Simulation summary

We ran r2SCAN meta-GGA on a C-on-Hf substitution (C_{Hf}) in ordered Hf₀.₅Zr₀.₅O₂ (#4) (chemically ordered alloy) and found that its nearest-neighbour C–O distance, charge state -2 is 1.29 angstrom, its C dopant offset from the lattice site at q = -2 is 1.64 angstrom, its nearest-neighbour C–O distance, charge state -3 is 1.35 angstrom, its C dopant offset from the lattice site at q = -3 is 1.59 angstrom, its nearest-neighbour C–O distance, charge state -4 is 1.37 angstrom and its C dopant offset from the lattice site at q = -4 is 1.63 angstrom. When C at an interstitial site (Cᵢ) in YAG (yttrium aluminium garnet) is calculated with HSE06 hybrid DFT, the nearest-neighbour C–O distance, charge state +4 is 1.25 angstrom, the nearest-neighbour C–O distance, charge state +2 is 1.31 angstrom, the nearest-neighbour C–O distance, charge state +1 is 1.34 angstrom, the nearest-neighbour C–O distance, charge state 0 is 1.29 angstrom, the nearest-neighbour C–O distance, charge state -1 is 1.38 angstrom and the nearest-neighbour C–O distance, charge state -2 is 1.51 angstrom. We ran HSE06 hybrid DFT on C on Ti's site in rutile TiO2 (P42/mnm) and found that its nearest-neighbour C–O distance, charge state +4 is 1.29 angstrom, its C dopant offset from the lattice site at q = +4 is 1.14 angstrom, its nearest-neighbour C–O distance, charge state 0 is 1.28 angstrom and its C dopant offset from the lattice site at q = 0 is 1.13 angstrom. We ran HSE06 hybrid DFT on a C-on-Cu substitution (C_{Cu}) in cuprite dicopper oxide and found that its nearest-neighbour C–O distance, charge state +1 is 1.17 angstrom and its C dopant offset from the lattice site at q = +1 is 1.77 angstrom. We ran r2SCAN meta-GGA on C on Ta's site in ferroelectric LiTaO3 (R3c) and found that its nearest-neighbour C–O distance, charge state +3 is 1.30 angstrom, its C dopant offset from the lattice site at q = +3 is 1.14 angstrom, its nearest-neighbour C–O distance, charge state -1 is 1.30 angstrom and its C dopant offset from the lattice site at q = -1 is 1.10 angstrom. When C on Mg's site in MgAl2O4 spinel (Fd-3m) is calculated with DD-RSH-CAM, the nearest-neighbour C–O distance, charge state +2 is 1.28 angstrom, the C dopant offset from the lattice site at q = +2 is 0.71 angstrom, the nearest-neighbour C–O distance, charge state 0 is 1.32 angstrom, the C dopant offset from the lattice site at q = 0 is 1.29 angstrom, the nearest-neighbour C–O distance, charge state -1 is 1.20 angstrom and the C dopant offset from the lattice site at q = -1 is 1.50 angstrom. We ran HSE06 hybrid DFT on a C-on-O substitution (C_{O}) in tetragonal perovskite lead titanium oxide (Wyckoff position 2c, coordinated by 2 Ti at an average distance of 1.97 Å) and found that its nearest-neighbour C–O distance, charge state +4 is 1.27 angstrom, its C dopant offset from the lattice site at q = +4 is 0.87 angstrom, its nearest-neighbour C–Ti distance, charge state -2 is 1.97 angstrom and its C dopant offset from the lattice site at q = -2 is 0.14 angstrom. When interstitial C in rutile GeO2 (P42/mnm) is calculated with HSE06 hybrid DFT, the nearest-neighbour C–O distance, charge state +4 is 1.28 angstrom, the nearest-neighbour C–O distance, charge state +2 is 1.41 angstrom and the nearest-neighbour C–O distance, charge state 0 is 1.21 angstrom. When C at an interstitial site (Cᵢ) in monoclinic hafnium dioxide is calculated with DD-RSH-CAM, the nearest-neighbour C–O distance, charge state +4 is 1.26 angstrom, the nearest-neighbour C–O distance, charge state +2 is 1.29 angstrom, the nearest-neighbour C–O distance, charge state +1 is 1.41 angstrom and the nearest-neighbour C–O distance, charge state 0 is 1.45 angstrom. When a C-on-Zr substitution (C_{Zr}) in ferroelectric orthorhombic zirconium oxide is calculated with r2SCAN meta-GGA, the nearest-neighbour C–O distance, charge state +4 is 1.26 angstrom, the C dopant offset from the lattice site at q = +4 is 1.15 angstrom, the nearest-neighbour C–O distance, charge state +3 is 1.27 angstrom, the C dopant offset from the lattice site at q = +3 is 1.28 angstrom, the nearest-neighbour C–O distance, charge state +1 is 1.28 angstrom and the C dopant offset from the lattice site at q = +1 is 1.27 angstrom. When a C-on-Ti substitution (C_{Ti}) in rhombohedral barium titanium oxide is calculated with DD-RSH-CAM, the nearest-neighbour C–O distance, charge state -2 is 1.33 angstrom and the C dopant offset from the lattice site at q = -2 is 0.63 angstrom. When a C-on-Zn substitution (C_{Zn}) in wurtzite zinc monoxide is calculated with DD-RSH-CAM, the nearest-neighbour C–O distance, charge state +2 is 1.28 angstrom and the C dopant offset from the lattice site at q = +2 is 0.64 angstrom. We ran r2SCAN meta-GGA on a C-on-O substitution (C_{O}) in ferroelectric lithium metaniobate (#161) and found that its nearest-neighbour C–O distance, charge state +4 is 1.29 angstrom, its C dopant offset from the lattice site at q = +4 is 1.70 angstrom, its nearest-neighbour C–Nb distance, charge state -2 is 1.89 angstrom and its C dopant offset from the lattice site at q = -2 is 0.08 angstrom. When C on Be's site in wurtzite BeO (P63mc) is calculated with HSE06 hybrid DFT, the nearest-neighbour C–O distance, charge state -3 is 1.36 angstrom, the C dopant offset from the lattice site at q = -3 is 1.79 angstrom, the nearest-neighbour C–O distance, charge state -4 is 1.43 angstrom and the C dopant offset from the lattice site at q = -4 is 1.74 angstrom. We ran HSE06 hybrid DFT on interstitial C in alpha-Ga2O3 (R-3c) (remark: this charge state isn't settled) and found that its nearest-neighbour C–O distance, charge state +4 is 1.29 angstrom, its nearest-neighbour C–O distance, charge state +2 is 1.43 angstrom, its nearest-neighbour C–O distance, charge state -1 is 1.33 angstrom and its nearest-neighbour C–O distance, charge state -2 is 1.42 angstrom. We ran HSE06 hybrid DFT on a C-on-O substitution (C_{O}) in bixbyite indium sesquioxide and found that its nearest-neighbour C–O distance, charge state +4 is 1.30 angstrom, its C dopant offset from the lattice site at q = +4 is 2.05 angstrom, its nearest-neighbour C–O distance, charge state +3 is 1.37 angstrom, its C dopant offset from the lattice site at q = +3 is 1.49 angstrom, its nearest-neighbour C–O distance, charge state +2 is 1.32 angstrom and its C dopant offset from the lattice site at q = +2 is 0.96 angstrom. We ran DD-RSH-CAM on a C-on-Sc substitution (C_{Sc}) in cubic scandium(III) oxide (#206) (at the 24d position, 6 × O at ⟨d⟩ = 2.12 Å) and found that its nearest-neighbour C–O distance, charge state +1 is 1.27 angstrom, its C dopant offset from the lattice site at q = +1 is 1.09 angstrom, its nearest-neighbour C–O distance, charge state -1 is 1.29 angstrom and its C dopant offset from the lattice site at q = -1 is 1.59 angstrom.